With LAK with a full core hole on r2SCAN geometries, we obtain for an O atom (neighbours Zn at 1.99 Å (which has 4 O), In at 2.14 Å (6 O), In at 2.17 Å (6 O), In at 2.17 Å (5 O)) in amorphous In-Zn oxide (In:Zn = 1:2) (defect-free, quenched sample 1, 1 eV broadening, energy scale calibrated to ZnO's measured peak) (remark: not checked against measurements; a learned potential made the glass) a X-ray absorption cross-section σ at O K-edge peak 1 of 2 of 1.03 Mb and an O K-edge absorption cross section at the 2nd of 2 peaks of 0.67 Mb.
With r2SCAN with a full core hole, we obtain for an O atom (neighbours Ga at 1.86 Å (which has 4 O), In at 2.14 Å (6 O), Zn at 2.15 Å (5 O), In at 2.17 Å (6 O)) in amorphous In-Ga-Zn oxide (In:Ga:Zn = 3:1:1) (defect-free, quenched sample 8, 1 eV broadening, energy scale calibrated to ZnO's measured peak) (remark: not checked against measurements; a learned potential made the glass) a X-ray absorption cross-section σ at O K-edge peak 1 of 2 of 1.03 Mb and an O K-edge absorption cross section at the 2nd of 2 peaks of 0.95 Mb.